Calculated properties

r2SCAN+rVV10 run on hydroxylated (101) surface of α-cristobalite SiO2, 4.9 OH nm⁻², all single silanols, reaction O-Co(C5H5)* + MeOH → O-Co(OMe)* + CpH (co-reactant's ligand exchange; following O-H* + CoCp2 → O-Co(C5H5)* + CpH; the grafted Co is bonded to one O and one OH of the surface), slab model with a 1.63 nm² lateral cell (remark: the reference surface isn't in its lowest form; the reference surface relaxed to a lower form) finished: formed Co-O bond length in the final state (FS) = 1.80 angstrom